{"formula": "PtSi(011) slab with one Cu atom substituted at the Pt site 1.0 Å below its Si-terminated surface", "case": "unit cell with b < a < c", "xc": "rev-vdW-DF2", "height of Cu above the clean surface's top atoms [Å]": -0.90, "displacement of Cu from the lattice site [Å]": 0.13, "distance from Cu to the nearest Si [Å]": 2.41, "distance from Cu to the nearest Pt [Å]": 2.73, "Bader charge of Cu [e]": 0.00, "largest displacement of a host atom [Å]": 0.12}